DFT results

Compound  System  Functional  Remark  Result
Ru (0001), bare  reaction Ru(tmm)(CO)3 → Ru(tmm)(CO)2* + CO* (Ru(tmm)(CO)3 = tricarbonyl(trimethylenemethane)ruthenium) at a full inhibitor layer of CF3C2H4SH (bound by CF3C2H4SH → C3H4SF3* + ½ H2; 5.7 per nm²), 1.57 nm² cell, gas at 10 Pa  transition-state theory on r2SCAN+rVV10  not checked against measurements; from a constrained structure, not a true saddle; the inhibitors move aside, over an unknown barrier; with estimated vibrations  Arrhenius activation energy of the reaction from the adsorbed state (250 °C) 5.61 eV; log10 of the rate constant of the reaction from the adsorbed state in s⁻¹ (250 °C) -41.6; log10 of the reaction probability per collision (250 °C) -57.3
amorphous SiO$_{2}$ after drying, with exposed, strained Si and a free OH coverage of 1.4 per nm²  reaction O-H* + HfCl4 → O-HfCl3* + HCl at a full inhibitor layer of (dimethylamino)trimethylsilane (bound by SiMe3(NMe2) → SiC3H9* + C2H6N*; 0.7 per nm²), 1.45 nm² cell, gas at 10 Pa  transition-state theory on optB88-vdW//r2SCAN+rVV10  not checked against measurements; one patch of a glass that a learned potential made; the slab has a lower form; with estimated vibrations  Arrhenius activation energy of the reaction from the adsorbed state (250 °C) 0.51 eV; log10 of the rate constant of the reaction from the adsorbed state in s⁻¹ (250 °C) 8.8; log10 of the reverse rate constant in s⁻¹ (250 °C) 9.5; log10 of the reaction probability per collision (250 °C) -0.2
H-passivated Si(110) with a single H bonded to every outermost Si atom  reaction Si-H* + Ru(tmm)(CO)3 → Si-Ru(CO)3(tmm·H)* (Ru(tmm)(CO)3 = tricarbonyl(trimethylenemethane)ruthenium), 1.25 nm² cell, gas at 10 Pa  transition-state theory on optB88-vdW//r2SCAN+rVV10  r2SCAN+rVV10 missed its lab check on sticking probabilities; from a constrained structure, not a true saddle; with estimated vibrations  Arrhenius activation energy of the reaction from the adsorbed state (250 °C) 1.57 eV; log10 of the rate constant of the reaction from the adsorbed state in s⁻¹ (250 °C) -2.0; log10 of the reverse rate constant in s⁻¹ (250 °C) 3.0; log10 of the forward rate per site in s⁻¹, ignoring the reverse reaction (250 °C) -10.8
GaN(0001), with OH on three in four of the top Ga atoms and H2O on the rest  reaction O-H* + MoO2Cl2 → O-MoO2Cl* + HCl, 1.05 nm² cell, gas at 10 Pa  transition-state theory on ωB97M-V//r2SCAN+rVV10  r2SCAN+rVV10 missed its lab check on sticking probabilities; a lower path may exist; includes a rearrangement of the surface; other bonds change too; the polar slab has an unscreened field; the slab has a lower form  Arrhenius activation energy of the reaction from the adsorbed state (250 °C) 1.12 eV; log10 of the rate constant of the reaction from the adsorbed state in s⁻¹ (250 °C) 1.9
pristine TiN(100)  reaction RuCpEt(CO)2 → Ru(C5H5)Et(CO)* + CO* (RuCpEt(CO)2 = dicarbonyl(cyclopentadienyl)(ethyl)ruthenium) at a full inhibitor layer of acetylacetone (enol) (bound by Hacac → C5H7O2* + ½ H2; 3.4 per nm²), 1.78 nm² cell, gas at 10 Pa  transition-state theory on optB88-vdW//r2SCAN+rVV10  not checked against measurements; from a constrained structure, not a true saddle; its electronic state is in doubt; with estimated vibrations  Arrhenius activation energy of the reaction from the adsorbed state (250 °C) 4.09 eV; log10 of the rate constant of the reaction from the adsorbed state in s⁻¹ (250 °C) -27.4
bare W(110)  reaction MoO2(acac)2 → MoO(acac)2* + O* (MoO2(acac)2 = bis(acetylacetonato)dioxomolybdenum) at a full inhibitor layer of aniline (bound by aniline → C6H6N* + ½ H2; 2.7 per nm²), 1.48 nm² cell, gas at 10 Pa  transition-state theory on rev-vdW-DF2//r2SCAN+rVV10  not checked against measurements; a higher saddle may lie on the way; from a constrained structure, not a true saddle; with estimated vibrations  Arrhenius activation energy of the reaction from the adsorbed state (250 °C) 0.69 eV; log10 of the rate constant of the reaction from the adsorbed state in s⁻¹ (250 °C) 6.8; log10 of the reverse rate constant in s⁻¹ (250 °C) 8.2; log10 of the forward rate per site in s⁻¹, ignoring the reverse reaction (250 °C) 4.1
amorphous Al$_{2}$O$_{3}$ with 7.2 OH per 100 Å² of surface  reaction O-H* + MoO2Cl2 → O-MoO2Cl* + HCl at a full inhibitor layer of acetylacetone (enol) (bound by Hacac + OH* → C5H7O2* + H2O; 3.6 per nm²), less one molecule per cell,, 1.11 nm² cell, gas at 10 Pa  transition-state theory on HSE06-D3(BJ)//r2SCAN+rVV10  not checked against measurements; from a constrained structure, not a true saddle; one patch of a glass that a learned potential made; the slab has a lower form; the top may be a constrained point on the way into the layer; with estimated vibrations  Arrhenius activation energy of the reaction from the adsorbed state (400 °C) 0.21 eV; log10 of the reaction probability per collision (400 °C) -4.3
Cu (111), bare  reaction [C4H10O3Si]H* + RuO4 → [C4H10O3Si]ORuO2(OH)* at a full inhibitor layer of butyltrihydroxysilane (bound by Si(nBu)(OH)3 → SiC4H11O3* + ½ H2; 5.4 per nm²), 1.48 nm² cell, gas at 10 Pa  transition-state theory on r2SCAN+rVV10  not checked against measurements; the reference layer relaxed to a lower form; with estimated vibrations  Arrhenius activation energy of the reaction from the adsorbed state (250 °C) 1.22 eV; log10 of the prefactor of the reaction from the adsorbed state in s⁻¹ (250 °C) 11.6; log10 of the rate constant of the reaction from the adsorbed state in s⁻¹ (250 °C) -0.2; log10 of the reverse rate constant in s⁻¹ (250 °C) -4.1; log10 of the reaction probability per collision (250 °C) -11.1
β-Si3N4(0001) with 6.0 OH and 6.0 NH per nm², carrying the product of O-H* + Ru(dmpd)2 → O-Ru(dmpd)* + Hdmpd  reaction Ru(dmpd)* + H2 → RuH* + Hdmpd, 1.50 nm² cell, gas at 10 Pa  transition-state theory on HSE06-D3(BJ)//r2SCAN+rVV10  not checked against measurements; a spin crossing wasn't calculated; the precursor's own reaction is doubtful; the saddle may be that of another motion; the slab has a lower form  Arrhenius activation energy of the reaction from the adsorbed state (250 °C) 0.45 eV; log10 of the rate constant of the reaction from the adsorbed state in s⁻¹ (250 °C) 9.6; log10 of the reverse rate constant in s⁻¹ (250 °C) 10.8; log10 of the forward rate per site in s⁻¹, ignoring the reverse reaction (250 °C) 0.9
Co (0001), bare  reaction Ru(chd)(CO)3 → C9H7O3Ru* + H* (by C-H scission; Ru(chd)(CO)3 = tricarbonyl(1,3-cyclohexadiene)ruthenium), 0.84 nm² cell, gas at 10 Pa  transition-state theory on optB88-vdW//r2SCAN+rVV10  r2SCAN+rVV10 missed its lab check on sticking probabilities; a higher saddle may lie on the way; a lower path may exist; with estimated vibrations  Arrhenius activation energy of the reaction from the adsorbed state (250 °C) 0.41 eV; log10 of the rate constant of the reaction from the adsorbed state in s⁻¹ (250 °C) 10.3; log10 of the reverse rate constant in s⁻¹ (250 °C) 9.8; log10 of the reaction probability per collision (250 °C) 0.0
amorphous WO$_{3}$, OH coverage 4.1 nm⁻² (native WOx model)  reaction C5H13O2Si* + H2O → C5H14O3Si + H* at a full inhibitor layer of trimethoxy(propyl)silane (bound by Si(nPr)(OMe)3 + H* → SiC5H13O2* + CH4O; 2.0 per nm²), 1.46 nm² cell, gas at 10 Pa  transition-state theory on rev-vdW-DF2//r2SCAN+rVV10  r2SCAN+rVV10 missed its lab check on layers' densities and losses; one patch of a glass that a learned potential made  Arrhenius activation energy of the reaction from the adsorbed state (250 °C) 0.91 eV; log10 of the rate constant of the reaction from the adsorbed state in s⁻¹ (250 °C) 1.8; log10 of the reverse rate constant in s⁻¹ (250 °C) 2.6; Arrhenius activation energy of desorption of the gaseous product (250 °C) 0.96 eV; log10 of the rate constant of desorption of the gaseous product in s⁻¹ (250 °C) 10.2; log10 of the reaction probability per collision (250 °C) -11.3
amorphous HfO$_{2}$ with 6.7 OH per 100 Å² of surface  reaction C5H9O2* + H2O → tBuCOOH + OH* at a full inhibitor layer of pivalic acid (bound by tBuCOOH + OH* → C5H9O2* + H2O; 3.3 per nm²), 1.19 nm² cell, gas at 10 Pa  transition-state theory on rev-vdW-DF2//r2SCAN+rVV10  r2SCAN+rVV10 missed its lab check on layers' densities and losses; a higher saddle may lie on the way; includes a rearrangement of the surface; one patch of a glass that a learned potential made  Arrhenius activation energy of the reaction from the adsorbed state (250 °C) 0.87 eV; log10 of the rate constant of the reaction from the adsorbed state in s⁻¹ (250 °C) 4.1